Within r²SCAN-D4/SMD//B3LYP-D4 with no outer waters, the aqueous conversion of [GaCl(OH)(H2O)4]⁺ (octahedral, singlet) to [GaCl(OH)(H2O)3]⁺ (trigonal bipyramidal, singlet) (balanced by liquid water) (remark: not checked against measurements) is found to have a ΔG°(25 °C) of 2.0 kJ mol⁻¹.